PBEsol+D3 run on AsSeCl [No. 12], freestanding sheet, 3 layers finished: calculated minimum direct band gap = 1.378 eV